Simulation summary

With rev-vdW-DF2, we obtain for S-site P (P_S) (site 2 of 5) in Nb2W2S5Se3 in No. 6 (1 of 10 replaced) a density of states within about 0.4 eV of the Fermi level of 0.513 states/eV per atom. Calculations on GaB2As2Sb in No. 44 with mBEEF yield a density of states within about 0.2 eV of the Fermi level of 0.059 states/eV per atom. With HSE06, we obtain for Ca2MgV2O8 in R-3m (remark: doubtful: the cell and its end members may not have kept one structure) an energy of mixing from Ca3V2O8 and Mg3V2O8 in the R-3m structure of 55.91 meV/atom. Calculations on Y4Ag2ZnAl in R-3m with r²SCAN+SOC yield a density of states within about 0.2 eV of the Fermi level of 0.682 states/eV per atom. With r2SCAN, we obtain for RhNi3Si2 in Pmc21 a lattice constant a of 3.594 Å, a lattice constant b of 6.894 Å, a lattice constant c of 5.556 Å, a density of 8.086 g/cm³, a mean distance to the nearest neighbour of 2.280 Å and a shortest distance between two atoms of 2.188 Å. Calculations on the (110) surface of MgHf2Zr in P4mm (8.8 Å film) with SCAN+rVV10 yield a theoretical band gap of 0.00 eV. With PBEsol+DMFT, we obtain for a (010)-oriented surface of CoFe2Se4 in No. 12 (t_film = 8.7 Å) a largest lasting moment of a d shell in the paramagnet of 1.738 μB, a largest instantaneous moment of a d shell of 2.305 μB and a mass enhancement of the quasiparticles of 2.719. With HSE06, we obtain for Au9Cu2Ag in No. 65 a density of states within about 0.4 eV of the Fermi level of 0.225 states/eV per atom and an energy of mixing from Au3Cu and Au3Ag in the P4/mmm structure of 14.74 meV/atom. With PET-OMAD-S (machine-learned potential), we obtain for Hf4ZrAl in No. 174 a shear modulus (Hill average) of 50.41 GPa, a Young's modulus (Hill average) of 129.4 GPa, a highest zone-centre vibration of the computed cell of 259.6 cm⁻¹, an energy of mixing from Hf5Al and Zr5Al in the P-62m structure of -4.803 meV/atom, a Poisson's ratio (Hill average) of 0.283 and a longitudinal speed of sound in a polycrystal of 3.880 km/s. With vdW-DF2, we obtain for H substituting for O (5-fold site) in BaAl2O4 in P6322 (1 in 24) a net spin moment of the cell of 0.926 μB and a largest spin moment on one atom of 0.017 μB. With r2SCAN, we obtain for a (111)-oriented slab of VPd3 (t ≈ 11 Å, outermost Pd atoms replaced with Ni) (remark: doubtful: the cell isn't fully relaxed) a density of states within about 0.2 eV of the Fermi level of 0.767 states/eV per atom, a spin polarisation near the Fermi level of 68.33 % and a largest spin moment on one atom of 2.255 μB. With HSE06, we obtain for Br substituting for I in a sheet of CaTlTeI (1 in 9) (remark: doubtful) an electron affinity of 3.43 eV. Calculations on a (111)-oriented surface of Mg6Ga2N in No. 225 (t_film = 19.8 Å) with HSE06 (remark: doubtful: it includes the strain energy of another functional's geometry) yield a surface energy of 0.70 J/m2. With HSE06, we obtain for a (100)-oriented surface of K2PdS2 in No. 71 (t_film = 5.4 Å) a work function of 2.56 eV. With SevenNet-l3i5 (machine-learned potential), we obtain for Mg-site Sn (Sn_Mg) in Mg2Pt9Ag in No. 123 (1 of 8 replaced) a substitution energy of 0.65 eV. With r2SCAN, we obtain for Te-site As (As_Te) (next to 2 Cd and 2 Zn) in CdZn2SeTe2 in No. 8 (1 of 12 replaced) (remark: doubtful) a substitution energy of 1.30 eV. With PBEsol, we obtain for a (100)-oriented surface of Pd8Cu3 in No. 12 (t_film = 8.3 Å) a surface energy of 2.01 J/m2. With TM, we obtain for the (100) surface of TiPd2Sn in I4/mmm (8.5 Å film) a density of states within about 0.2 eV of the Fermi level of 1.026 states/eV per atom. With PBEsol, we obtain for a (001)-oriented surface of Rb2TiBr4I2 in No. 12 (t_film = 12.4 Å) a surface energy of 0.06 J/m2. Calculations on Pd substituting for Ag in W4Ag in I4/m (1 in 5) with HSE06 yield a substitution energy of -1.42 eV. With LDA, we obtain for a (100)-oriented surface of NaAlSi in No. 129 (t_film = 6.2 Å) a density of states within about 0.2 eV of the Fermi level of 0.332 states/eV per atom. Calculations on a neutral Ge vacancy (site 2 of 3) in Sr2PtNi3Ge4 in P-4m2 (30-atom cell) with r2SCAN yield a density of states within about 0.4 eV of the Fermi level of 0.620 states/eV per atom. With HSE06, we obtain for the (100) surface of Mo4Cr3 in I4/mmm (4.5 Å film) (remark: doubtful) a density of states within about 0.2 eV of the Fermi level of 0.603 states/eV per atom. With HSE06, we obtain for Ni-site Pd (Pd_Ni) in CaYNi4Si4 in No. 65 (1 of 12 replaced) a density of states within about 0.4 eV of the Fermi level of 0.420 states/eV per atom. With PET-OMat-S (machine-learned potential), we obtain for NiAg2Al5 in No. 160 a formation energy of -0.06 eV/atom. Calculations on AgAuS2 in P21/c with evGW@r²SCAN (remark: doubtful: the k-points may have missed a band edge, or a crossing of bands) yield a theoretical widest gap near the Fermi level of 1.516 eV and a theoretical gap between filled and empty levels of 1.516 eV. Calculations on BeCdO2 in I-42d with r2SCAN yield a theoretical widest gap near the Fermi level of 1.933 eV and a theoretical gap between filled and empty levels of 1.933 eV. With LDA, we obtain for Ti4Co5Ir3 in No. 6 a density of states within about 0.4 eV of the Fermi level of 0.967 states/eV per atom. With PBEsol, we obtain for La3CSb in No. 194 a formation energy of -0.64 eV/atom. With OFR2, we obtain for Ti-site Ir (Ir_Ti) in L12 titanium trialuminide (11.1% Ir-doped) a density of states within about 0.4 eV of the Fermi level of 0.499 states/eV per atom. Calculations on a (11-20)-oriented slab of FrLuS2 (with a thickness of about 8 Å, orientation given in the ordered crystal's own axes) with HISS yield a theoretical smallest direct gap of 3.542 eV. Calculations on a (110)-oriented surface of alpha-sodium metavanadate (t_film = 13.8 Å) with SOGGA (remark: doubtful: it includes the strain energy of another functional's geometry) yield a surface energy of 0.29 J/m2.